First-principles data

## hydrogen at the Σ3 (112)[1-10] symmetric tilt grain boundary in fcc aluminum, 1 solute atom per 0.78 nm²
r2SCAN meta-GGA results
remark: only its sign was checked against measurements
Rice-Wang change in the work of separation per solute atom (negative if embrittling) (solute left where the cleavage finds it): -0.40 eV
change in the work of separation per area (solute left where the cleavage finds it): -0.08 J/m²